First-principles data

[DFT-r2SCAN] Al9 Co2 Eu1 (P6/mmm, hexagonal), (112̄0) surface plane, terminated by a half-occupied layer of Al, with 2 Al and EuCo₂Al₃ beneath: work function = 4.06 eV
[DFT-r2SCAN] Sc2WMn3 (C2/m), (20-1) surface, ending in 3 Mn over Sc: work function = 4.20 eV
[DFT-r2SCAN] P1 V2 (Pnma, orthorhombic), (001) surface plane, V-terminated, with P beneath: work function = 4.48 eV
[DFT-r2SCAN] Al2 Fe7 (P3̄m1, trigonal), (101̄0) surface plane, terminated by 3 Fe, with Fe₂Al beneath: work function = 3.90 eV
[DFT-r2SCAN] C2 N1 V6 (P3̄1m, trigonal), (0001) surface plane, terminated by 3 V, with 2 C beneath: work function = 4.76 eV
[DFT-r2SCAN] Ag1 Si1 Tm1 (P6̄2m, hexagonal), (101̄0) surface plane, Ag1 Si1 Tm1-terminated, with Ag beneath: work function = 3.60 eV
[DFT-r2SCAN] YbAu4 (I4/m), (121) surface, ending in YbAu4 over YbAu4: work function = 4.14 eV
[DFT-r2SCAN] Al6 O1 Zr10 (P3̄1m, trigonal), (101̄1) surface plane, terminated by a half-occupied layer of Zr₂O, with Al beneath: work function = 3.38 eV